Computed values

Task: estimate the isotropic Eliashberg theory in PBEsol result for intermetallic Ti2Mn3Al in P63/mmc.
Answer: superconducting transition temperature from isotropic Eliashberg theory 0.3 K